First-principles data

trigonal AsGa4N2P (P3m1, No. 156), +2.25% uniaxial strain along [0001]; PBE; density of states within about 0.2 eV of the Fermi level: 0.094 states/eV per atom; energy relative to the unstrained cell: 4.731 meV/atom; uniaxial stress, positive in tension: 3.901 GPa
orthorhombic BaCa2O9Ti3 (Cmmm, No. 65), at 4.5 GPa; r2SCAN; lattice constant a: 5.496 Å; lattice constant b: 16.41 Å; lattice constant c: 3.874 Å; density: 4.801 g/cm³; mean distance to the nearest neighbour: 2.078 Å; shortest distance from O to its first shell of neighbours: 1.911 Å
orthorhombic GeO8SnTi2 (Cmm2, No. 35); PBEsol; transverse speed of sound in a polycrystal: 4.446 km/s; elastic Debye temperature: 672.3 K
monoclinic Co2FePt (P2/m, No. 10), +2.25% shear strain between [010] and [100]; PBEsol; net magnetic moment: 1.60 μB/atom